hexagonal KAs$_{4}$O$_{6}$Br [P6/mmm, No. 191], Sn incorporated on the As sublattice, substituted fraction x = 1/12; SCAN (remark: doubtful: it includes the strain energy of another functional's geometry); substitution energy 0.66 eV
Ba2V3O9 [P21], Ge substituting for O (site 7 of 9), 1 in 18; PBEsol; net spin moment of the cell 2 μB; largest spin moment on one atom 1.079 μB
Cs3Rb2CuBiSb [R3m]; BLYP; calculated band gap 0.40 eV
orthorhombic zinc diphosphide (ZnP$_{2}$) [Pna2$_{1}$, No. 33], Sb incorporated on the P sublattice (site 1 of 2), substituted fraction x = 1/16; HSE06; calculated widest gap near the Fermi level 1.769 eV; calculated gap between filled and empty levels 1.769 eV; vs experimental value: undoped ZnP2 (black modification (type 2)): band gap = 1.6 eV (single crystal, 2 K, from C exciton series, E parallel to c)
monoclinic MnAu$_{6}$Ag$_{2}$ intermetallic [C2/m, No. 12]; r²SCAN; net magnetic moment 0.51 μB/atom
SnGeSe2 [P21/m]; TM (remark: doubtful: it includes the strain energy of another functional's geometry); formation energy -0.35 eV/atom
Ni5Al [P-62m]; PBEsol; calculated band gap 0.00 eV
triclinic Nb$_{2}$MoO$_{8}$ (niobium molybdenum oxide) [P1, No. 1], Zr incorporated on the Nb sublattice (site 2 of 2), substituted fraction x = 1/6; PBEsol (remark: doubtful); net spin moment of the cell 0.161 μB; largest spin moment on one atom 0.024 μB